Within GGA-PBEsol, Ta₁₂Ag₆N₅ (C2/m) is found to have a magnetization M of 0.00 μ_B/atom.

Within r2SCAN meta-GGA, La₃O₃(O₂)₂ (C2/m) (remark: the magnetic order is undecided) is found to have a magnetization M of 0.10 μ_B/atom.

Within r²SCAN+rVV10, SrPH (R3m) is found to have a magnetization M of 0.00 μ_B/atom.

Within r2SCAN meta-GGA, Rb₅Nb₁₂O₃₂ (P2/m) is found to have a magnetization M of 0.00 μ_B/atom.

Within r2SCAN meta-GGA, PtZn₃ (P6₃/mmc) is found to have a magnetization M of 0.00 μ_B/atom.

CuV2O6 (P21/c) was studied in HSE06 hybrid DFT (remark: the magnetic order is undecided), where its magnetization M equals 0.11 μ_B/atom.

Mn₂Fe₃Si₅ (P4/mnc) was studied in r2SCAN meta-GGA (remark: the magnetic order is undecided), where its magnetization M equals 0.10 μ_B/atom.

Within r²SCAN+rVV10, LiGdHg30Se8S24 (P1) (remark: the magnetic order is undecided) is found to have a magnetization M of 0.11 μ_B/atom.

Within r2SCAN meta-GGA, rock-salt LaP (Fm-3m) is found to have a magnetization M of 0.00 μ_B/atom.

Y3Pt2Ge3 (Cmcm) was studied in r2SCAN meta-GGA, where its magnetization M equals 0.00 μ_B/atom.

Within r2SCAN meta-GGA, LiAlTa₂Nb₂O₁₂ (Cmm2) is found to have a magnetization M of 0.00 μ_B/atom.

Within r2SCAN meta-GGA, Fe₂W₂O₉ (Cmmm) is found to have a magnetization M of 0.00 μ_B/atom.

Within r2SCAN meta-GGA, MnFe3As4 (Pm) is found to have a magnetization M of 0.13 μ_B/atom.

Within r2SCAN meta-GGA, BaTi₆O₁₂ (R-3) is found to have a magnetization M of 0.11 μ_B/atom.

Within r²SCAN+rVV10, YNiAl₂ (Cmcm) is found to have a magnetization M of 0.00 μ_B/atom.

TaReSi4 (P6422) was studied in r2SCAN meta-GGA, where its magnetization M equals 0.00 μ_B/atom.

Within r2SCAN meta-GGA, WCo₃Ge₄ (R3) (remark: the magnetic order is undecided) is found to have a magnetization M of 0.37 μ_B/atom.

Within r²SCAN+rVV10, K₄Hg₂PoSe (Amm2) is found to have a magnetization M of 0.00 μ_B/atom.

Ba₂In₂Ta₂O₉ (P-3m1) was studied in r2SCAN meta-GGA, where its magnetization M equals 0.00 μ_B/atom.

Sr₄SnO₆ (R-3c) was studied in r²SCAN+rVV10, where its magnetization M equals 0.00 μ_B/atom.

InGa3Sb4 (Pmn21) was studied in HSE06 hybrid DFT, where its magnetization M equals 0.00 μ_B/atom.

Within r²SCAN+rVV10, KGaO₂ (I-42d) is found to have a magnetization M of 0.00 μ_B/atom.

Ti₂WOs₃ (P-3m1) was studied in r2SCAN meta-GGA, where its magnetization M equals 0.00 μ_B/atom.

Ta₄SiS₈ (P6₃/mmc) was studied in r2SCAN meta-GGA, where its magnetization M equals 0.00 μ_B/atom.

CaAu2AsTe (P3m1) was studied in r2SCAN meta-GGA, where its magnetization M equals 0.00 μ_B/atom.

Li2Ca11Mg21Ga2O36 (P3m1) was studied in PBE0, where its magnetization M equals 0.00 μ_B/atom.

CsRbTe₃ (Cmc2₁) was studied in r²SCAN+rVV10, where its magnetization M equals 0.00 μ_B/atom.

Within r²SCAN+rVV10, CsKAu2 (Pmmn) is found to have a magnetization M of 0.00 μ_B/atom.

BaCaAl₄Si₄O₁₆ (P-1) was studied in r2SCAN meta-GGA, where its magnetization M equals 0.00 μ_B/atom.

Mg₈AlSi₇As₁₆ (P-4) was studied in r2SCAN meta-GGA, where its magnetization M equals 0.00 μ_B/atom.

Within r2SCAN meta-GGA, Ti₅TaPd₈ (Pmmm) is found to have a magnetization M of 0.00 μ_B/atom.

VAl2Ge (I4/mmm) was studied in r2SCAN meta-GGA, where its magnetization M equals 0.00 μ_B/atom.